r2SCAN meta-GGA predicts that GaAl2As3 (space group Pm) has an enthalpy of formation of -0.57 eV atom⁻¹.
HISS gives MoW5Ta (space group Fmm2) an electronic DOS in a window of about ±0.2 eV centered on the Fermi energy of 0.288 states/eV per atom.